Crystal & Symmetry & System & Theory & Remark & Result \\
\hline
gaseous Co(NHSi(NH2)3)Cp & - & - & r2SCAN-D4//ωB97X-D3(BJ) & a ground state's spin is unsure & energy of the doublet relative to the quartet -27.9 kJ/mol \\
monoclinic HfO2 & P21/c & F on O's site next to interstitial H, on the O site with 4 Hf neighbours at a mean 2.20 Å, net spin 1 μB at charge -1 and 0 μB at charge -2, in a metastable form at charge -1 & DD-r2SCAN & it has rearranged away from the named sites; one charge is never the lowest (negative U); such values missed their lab check & lattice relaxation energy in charge state -1, starting from the relaxed structure of charge state -2 1.00 eV; mean number of phonons emitted (Huang–Rhys factor) on relaxing in charge state -1 from the charge -2 geometry 31; 1D effective phonon energy ħΩ, charge -1, -1/-2 CCD 26 meV; lattice relaxation energy in charge state -2, starting from the relaxed structure of charge state -1 0.89 eV; mean number of phonons emitted (Huang–Rhys factor) on relaxing in charge state -2 from the charge -1 geometry 26; 1D effective phonon energy ħΩ, charge -2, -1/-2 CCD 27 meV \\
Ru(0001), with a quarter layer of O in hcp hollows (2×2) & - & C atom (bonded to 2 H and 2 C; one of 2 alike) of intact adsorbed BuSH, coverage 0.99 per nm² & r2SCAN ΔSCF on r2SCAN+rVV10 geometries & not checked against measurements & initial-state part of the C 1s shift (relative to C bonded to 2 H and 2 C in gaseous BuSH, 1.52 and 1.53 Å from its heavy neighbours, after adding the adsorbate-free surface's work function) 0.95 eV \\
missing O atom with 2 F atoms added, near the boundary of amorphous HfO$_2$ on amorphous InGaZnO$_4$ & - & d$_{int}$ = 2.4 Å (in a-InGaZnO$_4$, from interface #1) & DFT-HSE06 & one site in one model; shallow levels aren't counted; includes a wider rearrangement of the stack & charge state stable throughout the band gap of amorphous InGaZnO$_4$ 0.00 e \\
Cu on Sn's site in free-standing monolayer 1T-SnS2 & - & - & r2SCAN+rVV10 & a lower bound, as the guest's own compounds aren't counted; not checked against measurements & E$_f$ (q = 0, Sn-rich, μ_Cu = μ(fcc Cu)) 2.70 eV; E$_f$ (q = 0, S-rich, μ_Cu = μ(fcc Cu)) 1.32 eV \\
I in place of one Ti atom in the top plane of the Si/Ti-terminated C54-TiSi2(131) surface & - & unit cell with a < b < c, I leaves the site during geometry optimization & rev-vdW-DF2 & this method missed its lab check on pure metals; metastable, as the impurity lies lower away from the site; reference state: metastable, as a structure with a displaced host atom lies lower & segregation energy relative to the equivalent site 4.6 Å below the surface (negative if this site is favored) -6.00 eV \\
surface obtained from clean α-Al$_2$O$_3$(0001) by exchanging 0.7 O/nm² for 2 F apiece & - & surface area of 1.37 nm² per cell & RPBE//r2SCAN+rVV10 & - & vacuum level shift relative to the unmodified surface, referenced to the electrostatic potential deep in the slab 0.55 eV \\
gas-phase reaction between SiHCl$_3$ and atomic O yielding SiCl$_3$ and OH by abstraction & - & - & transition-state theory with Eckart tunneling on ωB97M-V//ωB97X-D3(BJ) & - & common logarithm of the limiting high-pressure reaction probability per collision at 100 °C -3.1; common logarithm of the limiting high-pressure reaction probability per collision at 200 °C -3.0; common logarithm of the limiting high-pressure reaction probability per collision at 300 °C -2.8; common logarithm of the limiting high-pressure reaction probability per collision at 400 °C -2.7 \\
the gas-phase dissociative ionization e⁻ + SiHMeCl → SiHCl⁺ + CH3 + 2 e⁻ & - & - & CCSD(T)//ωB97X-D3(BJ) & not checked against measurements & thermochemical threshold at 0 K 11.58 eV \\
Co & P63/mmc & H migration by the interstitial mechanism, ferromagnetic, no tunneling, in the slowest direction, nearly isotropic & r2SCAN + harmonic transition-state theory on rescaled RPBE geometries and vibrations & the same calculation in RPBE missed its lab check on activation energies; this functional tends to overestimate metals' moments & log10 of the diffusion coefficient in m²/s at 100 °C -14.6; log10 of the diffusion coefficient in m²/s at 400 °C -10.8; log10 of the diffusion coefficient in m²/s at 800 °C -9.1; activation energy for diffusion from the Arrhenius slope at 400 °C 0.62 eV; common logarithm of the diffusion frequency factor D₀ in m²/s at 400 °C -6.2 \\
aqueous reaction Si(OH)$_3$-OH + HF$_2$⁻ (Si–O bond scission) & - & 1 further explicit water, etchant at 1 mol/L, associative path & ωB97M-V/SMD//B3LYP-D4 & this method missed its lab check; with so few waters the separated reactants lie too high, so the etchant seems too reactive & ΔE$_{elec}$ of the reactant complex vs. separated reactants -54.8 kJ/mol; electronic energy ΔE of the first TS (formation of the silicon-fluorine bond) with the isolated reactants as zero -19.6 kJ/mol; electronic energy of INT (adduct) relative to infinitely separated reactants -45.6 kJ/mol; ΔE(TS2, Si–O cleavage + H transfer) vs. separated reactants -41.0 kJ/mol; E$_{el}$(product complex) − E$_{el}$(separated reactants) -69.6 kJ/mol \\
amorphous InGaZnO4 (cooled at 3 K/ps) & - & Zn atom (bonded to 3 O; to 4 O without the defect; 1.38 Å from the defect) at an O vacancy (charge 0; the missing O was bonded to 2 Ga and 1 Zn; nearest metals Zn at 1.4 Å, Ga at 1.6 Å, Ga at 2.6 Å, Ga at 3.2 Å and Zn at 3.5 Å) & HSE06 on r2SCAN geometries & such values missed their lab check; a learned potential made the glass; the sign means little, as η is near 1 & nuclear quadrupole coupling constant C_Q of ⁶⁷Zn -9.5 MHz \\
Cu(hfac)2 adsorbed on Al-terminated θ-CuAl2(001) & - & hfac: hexafluoroacetylacetonate & detailed balance with unit sticking on optB88-vdW//rev-vdW-DF2 & the same calculation in rev-vdW-DF2 missed its lab check on binding energies & log10 k$_{des}$ (s⁻¹) at 200 °C -50.4; log10 k$_{des}$ (s⁻¹) at 300 °C -38.2; log10 k$_{des}$ (s⁻¹) at 400 °C -29.6 \\
a-In–Ga–Zn–O with cation ratio In:Ga:Zn = 3:1:2 & - & O atom (bonded to 4 In at 2.12 to 2.22 Å), defect-free quenched configuration #7 & DFT-r2SCAN & such values missed their lab check; a learned potential made the glass & ¹⁷O quadrupolar coupling constant C_Q -2.00 MHz; EFG asymmetry parameter η 0.72 \\
subsurface interstitial F under the Si-terminated TaSi2(10-12) surface & - & 1.0 F atoms/nm², most stable site 2.15 to 4.3 Å deep & BEEF-vdW on rescaled rev-vdW-DF2 geometries & the same calculation in rev-vdW-DF2 missed its lab check on pure metals; a host atom moved far off its site & absorption energy E$_{abs}$ of F referenced to HF(g) − 1/2 H$_2$(g) (negative when exothermic) 2.70 eV; energy difference ΔE with respect to F at the surface adsorption site 3.90 eV \\
hydroxylated monoclinic ZrO2(-111), with 4.5 bridging OH per nm² & - & reaction (O)2Zr(NMe2)2* + H2O → (O)2Zr(NMe2)(OH)* + HNMe2 (co-reactant's ligand exchange; following O-H* + Zr(NMe2)4 → O-Zr(NMe2)3* + HNMe2 and then O-H* + O-Zr(NMe2)3* → (O)2Zr(NMe2)2* + HNMe2; the grafted Zr is bonded to four O of the surface), 1.33 nm² cell & rev-vdW-DF2//r2SCAN+rVV10 & not checked against measurements & adsorption energy before reaction (negative if bound) -1.29 eV; ΔE$_{rxn}$ from the separated reactants to the separated products 0.02 eV; best-site reaction energy including product desorption, from separated reactants to separated products (best of the sites found) -0.77 eV; reaction energy to the adsorbed product state, referenced to the separated reactants, before desorption -1.29 eV; desorption energy of the volatile product 1.31 eV \\
w-Al$_{0.75}$Sc$_{0.25}$N with 6.25% O on the anion sublattice and 2.08% compensating vacancies on the cation sublattice & - & (0001) film, +2% biaxial strain, one Al$_{35}$Sc$_{12}$N$_{45}$O$_3$ SQS, single-domain & DFT-PBEsol & not checked against measurements & e$_{33}$ 2.75 C m⁻²; e$_{31}$ -0.60 C m⁻²; e$_{15}$ -0.15 C m⁻²; clamped-film piezoelectric coefficient e$_{31}$,f -2.40 C m⁻² \\
tin at the coincidence-lattice interface of molybdenum (110) with the aluminum-terminated (0001) face of α-phase Al$_2$O$_3$ & - & 1 solute per 0.77 nm², 11:4 surface unit cell match, twist angle 7.1°, Al$_2$O$_3$ strain 2.4% and -3.9% & DFT-r2SCAN & not checked against measurements; an idealized interface, with no sites tried inside the Al2O3; the cell's two interfaces act on each other across the thin layer & solute free-surface segregation energy, Mo fracture surface vs bulk Mo substitutional site (negative if favourable) -3.05 eV \\
H-covered Si(100)-p(2×1) with all dimers doubly occupied (one H per dimer Si) & - & Hf atom (in C3H9HfO3; bonded to 3 O, and to Si of the surface) of the adsorbed product of the step Si-H* + Hf(OMe)4 → Si-Hf(OMe)3* + MeOH, adsorption density 0.85 nm⁻² & r2SCAN+rVV10 & the product may have lower forms & r(Hf-O) 1.90 Å; adsorbate–surface Hf–Si bond length 2.71 Å; height along the surface normal, measured from the adsorbate-free slab's topmost heavy atom 2.7 Å \\
CoSi2 & Fm-3m & slip by 1/2[1-10] on (111), between atomic planes 0.77 Å apart, between its closer planes & DFT-r2SCAN & not checked against measurements; this method probably overstates the magnetism & γ$_{us}$ (normal and lateral relaxation) 2476 mJ/m²; normalised shear displacement at the peak of the γ-line, relaxed laterally and along the normal 0.43 \\
bare Mo(110) & - & reaction SiMe3(NEt2) → C7H18NSi* + H* (by C-H scission; SiMe3(NEt2) = (diethylamino)trimethylsilane), 1.12 nm² cell & r2SCAN+rVV10 & not checked against measurements & E(adsorbed products) − E(separated reactants) -1.85 eV \\
a free-standing (001) film of 6 cation layers cut from brookite (Pbca) TiO2 & - & indexed on a 9.2 × 5.4 × 5.1 Å cell, with 2 × (O added as a peroxide) on each face per 50 Å² cell & one-shot HSE06 on r2SCAN+rVV10 orbitals and geometries & not checked against measurements & specific surface energy (mean of both faces, relative to the crystal and free O2 at 0 K) 1.50 J m-2; surface peroxide formation energy E$_f$ per extra O atom (bare slab reference, O$_2$ reservoir, negative if favorable) 0.871 eV; ΔIP vs. bare film (bulk VBM reference, mean of both surfaces) 0.23 eV \\
gas-phase ligand-exchange reaction WCl$_5$ + SiH$_2$I$_2$ → WCl$_4$I + SiH$_2$ClI & - & - & ωB97X-D3(BJ) & - & ΔS$_{rxn}$ at 298 K and 1 bar 10.7 J/(mol K); ZPE contribution to the enthalpy of reaction 0.8 kJ/mol \\
amorphous SiO2 with 4.1 OH per nm² & - & C atom (in a molecule with no bond to the surface; bonded to 4 C) of intact adsorbed dicobalt hexacarbonyl tert-butylacetylene, coverage 0.69 per nm² & PBEsol ΔSCF on r2SCAN+rVV10 geometries & not checked against measurements; one small patch, and a learned potential made the glass; the surface is metastable, as it has a lower form & core-level C 1s binding-energy shift (relative to C bonded to 4 C in gaseous CCTBA) -0.90 eV \\
gas-phase reaction GeF(OH)3 → Ge(OH)3 + F & - & - & ωB97M-V//PBE0-D3(BJ) & - & reaction enthalpy for bond cleavage at 298 K 530.0 kJ/mol; Gibbs free energy change of the reaction at 298 K and 1 bar 490 kJ/mol; Gibbs free energy change of the reaction at 500 K and 1 bar 462 kJ/mol; Gibbs free energy change of the reaction at 700 K and 1 bar 434 kJ/mol \\
the gas-phase reaction Rh(dmap)3 + H2 → RhH(dmap)2 + Hdmap & - & dmap: 1-dimethylamino-2-propoxo & transition-state theory on PBE0-D3(BJ) & not checked against measurements; oxidative addition wasn't searched & log10 of the effective first-order rate constant in s⁻¹ for 100 Pa of coreactant at 200 °C -1.8; log10 of the effective first-order rate constant in s⁻¹ for 100 Pa of coreactant at 300 °C -0.7; log10 of the effective first-order rate constant in s⁻¹ for 100 Pa of coreactant at 400 °C 0.0 \\
trigonal Te & P3121 & interstitial Ni & r2SCAN+rVV10 with HSE06 band edges & an unsure finite-size correction; a lower state may be missing; spin-orbit coupling matters here, and is left out; less sure for a partly filled d or f shell; this method missed its lab check & (0/1+) level relative to the valence band maximum 0.14 eV; (0/1+) level's depth below the conduction band minimum 0.47 eV \\
platinum (Pt) & Fm-3m & free-standing [100] nanowire (d = 1.48 nm), 45 atoms/cell & DFT-PBEsol & not checked against measurements & energy per atom relative to the bulk crystal at 0 K 0.621 eV per atom; surface excess energy based on nominal area at 0 K 2.45 J m-2 \\
an S vacancy with added 2 F near the interface of amorphous SiO2 on monolayer MoS2 & - & 1.5 Å into the monolayer MoS2 from interface 1 & HSE06+D3(BJ) & one site in one model & net spin moment, q = +1 1 Bohr magnetons; maximum Hirshfeld spin moment on a single atom (S), charge state +1 0.28 Bohr magnetons \\
gaseous HfCpMe & - & name: (cyclopentadienyl)(methyl)hafnium & binary-encounter-Bethe (BEB) theory on Hartree-Fock orbitals with an ωB97M-V threshold & not checked against measurements; Hartree-Fock's electronic state may differ from DFT's; spin-contaminated & total electron-impact ionization cross section Q$_{ion}$(8 eV) 0.738 Å²; total electron-impact ionization cross section Q$_{ion}$(10 eV) 1.82 Å²; total electron-impact ionization cross section Q$_{ion}$(12 eV) 3.46 Å²; total electron-impact ionization cross section Q$_{ion}$(15 eV) 5.68 Å²; total electron-impact ionization cross section Q$_{ion}$(20 eV) 9.78 Å²; total electron-impact ionization cross section Q$_{ion}$(30 eV) 15.2 Å² \\
Rh + Cs system (two neutral atoms in free space) & - & lowest-energy electronic state found & scalar-relativistic r2SCAN & - & energy gap between the two lowest electronic configurations found at 0.5 Å 0.86 eV; energy gap between the two lowest electronic configurations found at 0.6 Å 0.33 eV; energy gap between the two lowest electronic configurations found at 0.7 Å 0.38 eV; energy gap between the two lowest electronic configurations found at 0.8 Å 0.29 eV; energy gap between the two lowest electronic configurations found at 0.9 Å 0.23 eV; energy gap between the two lowest electronic configurations found at 2.2 Å 0.60 eV \\
alpha-aluminium trifluoride & - & Zr dopant on an Al site & DD-RSH-CAM & - & nearest-neighbour Zr–F distance, charge state -2 2.01 Å; Zr displacement from the ideal lattice site, charge state -2 0.61 Å; nearest-neighbour Zr–F distance, charge state -3 2.00 Å; Zr displacement from the ideal lattice site, charge state -3 0.68 Å \\